AlMe3 adsorbed on amorphous HfO2 with 6.7 OH per nm², coverage 0.84 per nm², intact; HSE06-D3//r²SCAN+rVV10 (remark: not checked against measurements; one small patch, and a learned potential made the glass; a bond of the surface opens); energy of adsorption from one-half of an isolated hexamethyldialuminum molecule: -1.16 eV